formula  symmetry  theory  result
GaPS3Se  #1  a fit to the RPA's screening (on r2SCAN's bands)  reciprocal screening length 1.24 Å⁻¹
Ba2InLaN  #63  r²SCAN  RMS Fermi velocity vF,rms 2.86 10⁵ m/s
RbNbMoO6  R3m  r²SCAN  mean atomic volume 14.1 Å³/atom
m-LiMnO2  -  r2SCAN+U  magnetization M 0.00 Bohr magnetons per atom